DFT results

PdZn3 (I4/mmm, no. 139) was studied in DFT-r2SCAN, where its ⟨q_Bader⟩(Pd) equals -0.66 e and its ⟨q_Bader⟩(Zn) equals 0.22 e. Hg4Te3Se (Pmn21, no. 31) was studied in r2SCAN+rVV10, where its ⟨q_Bader⟩(Hg) equals 0.24 e, its ⟨q_Bader⟩(Te) equals -0.17 e and its ⟨q_Bader⟩(Se) equals -0.44 e. Within DFT-r2SCAN, AgTe2F9 (P-1, no. 2) is found to have a ⟨q_Bader⟩(Ag) of 0.87 e, a ⟨q_Bader⟩(Te) of 2.78 e and a ⟨q_Bader⟩(F) of -0.71 e. Er7Ni2Te2 (Imm2, no. 44) was studied in DFT-r2SCAN, where its ⟨q_Bader⟩(Er) equals 1.13 e, its ⟨q_Bader⟩(Ni) equals -2.39 e and its ⟨q_Bader⟩(Te) equals -1.57 e.